Simulation summary

Formula; Method; Shortest bond from adsorbate C to surface Co [Å]; C-C bond length within the adsorbate [Å]; C-H bond length within the adsorbate [Å]
CCHC on Co(0001); rev-vdW-DF2; 1.87; 1.44; 1.10